* platinum bismuth antimonide (Pt$_2$Bi$_3$Sb) (R$\bar{3}$), Cd substitutional on Sb, 1/4 substitution: MACE-MPA-0 (machine-learned potential) substitution energy 0.83 eV
* ordered AlP$_{0.2}$As$_{0.8}$ (R3m), In substitutional on Al (site 1 of 5), 1/15 substitution: PBEsol substitution energy 0.59 eV
* Sb$_2$Se$_2$Te, Br substitutional on Te in a sheet, 1/7 substitution: PET-OMat-S (machine-learned potential) substitution energy -0.87 eV
* ordered Ba$_{0.5}$Sr$_{0.5}$TiO$_3$ (P4mm), F substitutional on O (site 3 of 4), 1/18 substitution: PBEsol substitution energy -0.60 eV
* strontium magnesium selenide (SrMgSe$_2$) (R$\bar{3}$m), Ag substitutional on Sr, -1.5% equibiaxial strain in (0001) ∥ cubic {111}, replacing 1 in every 7: PBE+D3 (remark: doubtful: it includes the strain energy of another functional's geometry) substitution energy 4.07 eV
* ordered In$_{0.5}$Al$_{0.25}$Ga$_{0.25}$As$_{0.75}$Sb$_{0.25}$ (Pmm2), Sn substitutional on In, 1/8 substitution: PBEsol (remark: doubtful) substitution energy 0.84 eV
* Ga3YN4 (P-43m), Co substituting for Y, 1 in 4: PET-OMat-S (machine-learned potential) substitution energy 3.72 eV
* ordered Sn$_{0.25}$Ge$_{0.375}$Si$_{0.375}$ (P3m1), Ga substitutional on Si (site 3 of 3), 1/12 substitution: MACE-MPA-0 (machine-learned potential) substitution energy -0.16 eV